Computed values

Calculations on cubic CuMo3 [Pm-3n, #223] with MACE-MPA-0 (machine-learned potential) yield a V/N of 15 Å3/atom.